H-capped, bilayer-stepped (0001) surface of the 4H polytype of SiC, band of the bend of SiH bonded to three C (2 modes per cell) at the reacting site before the step H* + H* → H2(g) (at an atom of a step's edge and the lower terrace's nearest (C-H and Si-H); with very narrow terraces), A_cell = 2.6 nm² / PBEsol (remark: not checked against measurements; less sure, as it couples to atoms that were held) / infrared intensity I⊥ (per cell, field perpendicular to the surface plane): 0.2 km/mol
P substituting for one Rh atom in the first layer of the Rh(100) surface / RPBE on rescaled rev-vdW-DF2 geometries (remark: the same calculation in rev-vdW-DF2 missed its lab check on pure metals) / substitutional incorporation energy (P source: gaseous PH₃ minus 3/2 H₂, Rh sink: crystalline Rh): -1.35 eV / E_seg (vs. equivalent site 3.7 Å deep, negative when this site is preferred): -1.46 eV
the gas-phase ligand exchange Ru(C2H5)Cp(CO)2 + Al(CH3)2Cl → RuCpCl(CO)2 + Al(C2H5)(CH3)2 / ωB97X-D3(BJ) / entropy of activation at 298 K and 1 bar (singlet pathway, from separated reactants): -195.8 J/(mol K) / ΔE_ZPE (singlet TS minus separated reactants): -0.8 kJ mol⁻¹
AlMe2Cl adsorbed on diamond(111), with one H on each top C atom, 1.14 intact molecules per nm² / r2SCAN+rVV10 (remark: not checked against measurements) / adsorption energy relative to ½ [AlMe2Cl]2: 0.26 eV
O vacancy near the interfaces of HfO₂ over SiO₂ on Si(001), 0.1 Å into the amorphous HfO2 from interface 2, the first interface of SiO2 with HfO2, at a site bonded to 2 Hf + 1 Si / HSE06 (remark: one site in one model; a nearby site is lower; a lower state of another sort isn't counted; the defect moves or rebonds away from this site; includes a wider rearrangement of the stack; not converged with the cell's size; a lower structure may be missing; this method missed its lab check) / spacing of the (q/q−1) and (q+1/q) charge transition levels, U_eff = ε(q/q−1) − ε(q+1/q), at q = +1: -2.28 eV
Re-substituted 2H-MoSe₂ (P63/mmc, 2% of Mo replaced, N_Re = 3.2×10²⁰ cm⁻³), charge-neutral periodic doped supercell of the layered bulk, at the pristine r2SCAN+rVV10 lattice parameters / r2SCAN on r2SCAN+rVV10 geometries (remark: the same calculation in HSE06 missed its lab check) / relative change in optical effective mass due to spin-orbit coupling for the undoped host with rigid bands at the same electron density: 0.0 %
the aqueous cleavage of the Ga-N bond of [Ga(OH)3-NH2]⁻ (a cluster model of GaN in an alkali) by OH⁻, 3 further explicit waters, etchant at 1 mol/L, hydrolysis / ωB97M-V/C-PCM//B3LYP-D4 (remark: this method missed its lab check; continuum solvation is poor at so high a charge; the metal has fewer neighbors than in many solids, so may react far more easily than its film; the metal may hold too few waters; ωB97M-V's barriers on metals are below measured ones) / Gibbs free energy barrier at 25 °C (largest rise from the reactants or any preceding minimum): 20.2 kJ mol⁻¹ / base-10 logarithm of the per-bond Eyring rate in s⁻¹ at 25 °C and an etchant concentration of 1 mol L⁻¹: 9.3
atomic Cu adsorbed on Al-terminated θ-CuAl2(001) precovered with 15.7 Al per nm², lateral cell area: 1.46 nm² / rev-vdW-DF2 (remark: the surface itself rearranges; an adsorbed state may be short-lived) / sum of net atomic Bader charges over the adsorbate: -1.47 e / adsorption-induced work function change: 0.02 eV / highest harmonic wavenumber of the adsorbate: 162 1/cm
low-density a-InGaZnO₄ (ρ = 5.24 g/cm³), O atom (neighbours Ga at 1.88 Å (which has 4 O), Zn at 2.01 Å (4 O), Zn at 2.02 Å (4 O), Zn at 2.14 Å (4 O)), no defects, quench #8 / HSE06 ΔSCF on r2SCAN geometries (remark: not checked against measurements; a learned potential made the glass) / ΔEB(O 1s) with respect to the pristine-film O average: 0.27 eV
Ge(100)-2×1:H, with a single H on every dimer atom, butanethiol adsorbed, slab cell with a surface area of 1.28 nm² / r2SCAN+rVV10 / interatomic distance of the closest molecule–surface hydrogen–hydrogen pair: 2.18 angstrom
S substituting for Al at the Σ9 (221)[1-10] symmetric tilt grain boundary in CsCl-type RuAl, one solute atom per 0.80 nm² / RPBE (remark: not checked against measurements) / ΔE_seg for the lowest-energy segregation site, bulk RuAl substitutional reference (negative = attractive): -0.82 eV
gas-phase dissociation InCl3(NHMe2) → InCl2(NHMe2) + Cl / ωB97M-V//ωB97X-D3(BJ) (remark: not checked against measurements) / bond dissociation energy at 0 K: 4.09 eV
IrAl(110) (CsCl structure) roughened with 0.75 ML of native adatoms randomly placed on lattice sites, average of 2 samples, 101 Å² surface supercell / PBEsol + Boltzmann transport (remark: the same calculation in r2SCAN missed its lab check on pure metals; a wider cell would probably scatter more) / 1 - p (0 for a specular surface): 0.492 / Δρ·d per surface, thick-film limit, averaged over current directions: 20.11 μΩ cm nm / resistivity increase due to surface scattering times film thickness, per surface, for thick films carrying current along [001]: 16.78 μΩ cm nm / resistivity increase due to surface scattering times film thickness, per surface, for thick films carrying current along [11̄0]: 23.30 μΩ cm nm
polar o-phase (Pca21) HfO₂ (101) film with 8 layers of metal ions and vacuum on both sides, c as the polar axis, uptake of 1 HCl per surface in a 36 Å² cell / r2SCAN+rVV10 (remark: not checked against measurements; it may have no barrier to the lower form; only metastable) / mean bond length of Cl bound to 1 cation (at the polarization's negative face): 2.36 Å / mean Bader charge of Cl bound to 1 cation (at the polarization's negative face): -0.64 e / ⟨dM–O⟩ for μ_3-O at the negative polar surface: 2.09 angstrom / mean atoms-in-molecules (AIM) charge per O atom bonded to 3 cations at the negative (P−) polar face: -1.29 e / average M–OH bond length for OH attached to 1 metal center at the P− surface: 1.91 angstrom / mean net charge from Bader analysis of OH with 1 cation neighbour on the polarisation's negative face: -0.61 e
beryllium–silicon neutral-atom pair in isolation, lowest electronic state found, unrestricted calculation / scalar-relativistic r2SCAN / Nα − Nβ at R = 0.25 Å: 0.00 / Nα − Nβ at R = 0.3 Å: 2 / Nα − Nβ at R = 0.35 Å: 2 / Nα − Nβ at R = 0.4 Å: 2 / Nα − Nβ at R = 0.45 Å: 2 / Nα − Nβ at R = 0.5 Å: 2
theta-Al₂O₃, Si_Al–Vac_Al pair, lowest-energy structure on the migration pathway / HSE06 (remark: a rival form or path lies close; not checked against measurements) / relaxation volume ΔV_rel of the -2 charge state, Fermi energy at the valence band edge: -2.4 Å3 / defect relaxation volume in charge state -2 at EF = E_CBM: -17.0 Å3
the gas-phase dissociation GaS⁺ → Ga + S⁺ / ωB97M-V//ωB97X-D3(BJ) (remark: not checked against measurements) / dissociation energy at 0 K: 5.05 eV
TaSi₂ in P6₂22, No. 180, Mnᵢ / r2SCAN / partial charge on manganese from Bader analysis: -1.20 e / local magnetic moment on Mn: 0.64 μB / V_rel: 14.8 Å3 / shortest manganese-silicon distance: 2.13 angstrom / shortest manganese-tantalum distance: 2.66 angstrom
alpha-SnO in P4/nmm, No. 129, Zr_Sn / DD-RSH-CAM (remark: an unsure finite-size correction; a charge may not be stable; less sure for a partly filled d or f shell; the host's gap may be too wide; this method missed its lab check) / (2+/1+) defect level above the top of the valence band: 0.20 eV / (2+/1+) defect level below the bottom of the conduction band: 0.30 eV
a 3-atom Al cluster on bare TiN(111), ending in Ti, lowest form found, unreacted with the surface / PBEsol (remark: the same calculation in r2SCAN+rVV10 missed its lab check; the slab's magnetism may be an artefact) / average adatom–adatom binding energy per atom of the cluster, isolated-adatom reference (positive = attractive): 0.44 eV / excess energy per atom relative to the bulk metal: -0.49 eV / Eb = (E_slab + n E_atom − E_cluster/slab)/n: 4.30 eV
ordered Ga₀.₁₂₅Al₀.₈₇₅N in Cm, No. 8, W_Ga, ordered phase of the alloy / HSE06 (remark: spin-orbit coupling matters here, and is left out; less sure for a partly filled d or f shell; a charge may not be stable; the host's gap may be too narrow) / (1−/2−) defect level above the top of the valence band: 4.96 eV / (1−/2−) defect level below the bottom of the conduction band: 0.27 eV
HfZrO4 in P-1, W on Zr's site, an ordered alloy, in the growth that favours it most, with chemical potentials relative to the elements of 0 eV for W and -4.94 eV for Zr / r2SCAN with HSE06 band edges (remark: not checked against measurements) / defect formation energy ΔHD,q (q = +2, EF = EV): -5.37 eV / defect formation energy ΔHD,q (q = +1, EF = EV): -2.52 eV / defect formation energy ΔHD,q (q = 0, EF = EV): 0.88 eV / defect formation energy ΔHD,q (q = -1, EF = EV): 5.88 eV / defect formation energy ΔHD,q (q = -2, EF = EV): 11.18 eV / formation energy ΔEf with the Fermi level at the center of the bandgap: 0.01 eV
bare m-ZrO₂(1̄11) with adsorbed HF, coverage 0.75 per nm², reacted: split into F (on Zr) and H (on O), 1 F-H bond opened / rev-vdW-DF2//r2SCAN+rVV10 (remark: not checked against measurements; other products may be lower) / reactive adsorption energy relative to the gas-phase molecule (negative = exothermic): -1.84 eV
CH₃CH₂CH₂CH₂ on Mo(110) / r2SCAN+rVV10//rev-vdW-DF2 (remark: the same calculation in rev-vdW-DF2 missed its lab check) / formation energy with CH₄(g) and H₂(g) as reference states: 1.54 eV